Simulation summary

Within MACE-MPA-0 (machine-learned potential), Sn₂Li₂O₅ (Ccc2) (+0.5% [010] uniaxial strain) is found to have an energy relative to the unstrained cell of 0.075 meV/atom and a uniaxial stress, positive in tension of 0.308 GPa.

Within PBEsol+SOC, Cd3S2Se (P-3m1) (+1% biaxial strain in the (10-10) plane) (remark: doubtful: it includes the strain energy of another functional's geometry) is found to have an energy relative to the unstrained cell of 1.996 meV/atom.

Al₂CoRu (P2₁) (+3% isotropic strain within the (100) plane) was studied in PET-OMAD-S (machine-learned potential), where its energy relative to the unstrained cell equals 20.39 meV/atom and its mean in-plane stress, positive in tension equals 8.021 GPa.

YbNaSe₂ (R3̄m) (-2% [11̄00] uniaxial strain) was studied in GGA-PBE (remark: 4f levels left out), where its energy relative to the unstrained cell equals 2.606 meV/atom and its uniaxial stress, positive in tension equals -1.600 GPa.